DFT results

Zn₂WMoN₄ (#187)
functional: DFT (PBEsol)
elastic stiffness constant C33: 482.6 GPa
elastic stiffness constant C44: 59.32 GPa
Voigt-Reuss-Hill Poisson ratio ν_VRH: 0.319
longitudinal wave speed c_L in a polycrystal: 6.598 km/s
speed of sound (shear waves, polycrystal): 3.401 km/s
Debye temperature derived from elastic moduli: 531.8 K

Ba2PdZn4Ge3 (C222), Ga substituting for Zn (site 1 of 3), 1 in 12
functional: TM
remark: doubtful: it includes the strain energy of another functional's geometry
substitution energy: -0.20 eV